{"formula": "BaMgAgN", "sg": "F-43m", "xc": "PET-OMat-S (machine-learned potential)", "atomic volume [Å³ per atom]": 22.1}
{"formula": "Mg2GaAl3O8", "sg": "C2/m, no. 12", "case": "(100) in-plane biaxial strain of -0.8%", "xc": "PBE", "atomic volume [Å³ per atom]": 9.7}